Computed values

At the r2SCAN shifted to the HSE06 gap level, orthorhombic CaSeO<sub>4</sub> (#64) shows a refractive index at 589 nm for light polarized along a of 1.70, a refractive index at 589 nm for light polarized along b of 1.70 and a n (E ∥ c, λ = 589 nm) of 1.77.